DFT results

Formula	Case	Functional	Remark	Result
insertion channel of the gas-phase SiHCl + BBr$_{3}$ reaction leading to BBr$_{2}$SiHBrCl	-	PW6B95-D3(BJ)//ωB97X-D3(BJ)	-	enthalpy change of the reaction at 298 K -204.5 kJ/mol
gas-phase reaction Ru(dmpd)2 + C6H5OH → Ru(OC6H5)(dmpd) + Hdmpd	second reactant: a molecular model of a phenolic hydroxyl; surface modeled: an oxidised carbon mask, or a resist; Hdmpd: 2,4-dimethyl-1,3-pentadiene, dmpd: 2,4-dimethylpentadienyl	ωB97M-V//ωB97X-D3(BJ)	not checked against measurements	enthalpy change of the reaction at 298 K 129.4 kJ/mol; Gibbs free energy of the products relative to the reactants at 100 °C and 1 bar 105.8 kJ/mol; Gibbs free energy of the products relative to the reactants at 200 °C and 1 bar 101.0 kJ/mol; Gibbs free energy of the products relative to the reactants at 300 °C and 1 bar 96.5 kJ/mol; Gibbs free energy of the products relative to the reactants at 400 °C and 1 bar 92.3 kJ/mol
the gas-phase addition MoOCl3 + N2H4 → Mo(NH2NH)(OH)Cl3	-	PBE0-D3(BJ)//ωB97X-D3(BJ)	not checked against measurements	enthalpy change of the reaction at 298 K -54.9 kJ/mol
ligand redistribution MoO$_{2}$F$_{2}$(g) + TiCl$_{4}$(g) → MoO$_{2}$ClF(g) + TiCl$_{3}$F(g)	-	r²SCAN-D4//ωB97X-D3(BJ)	not checked against measurements	enthalpy change of the reaction at 298 K -23.5 kJ/mol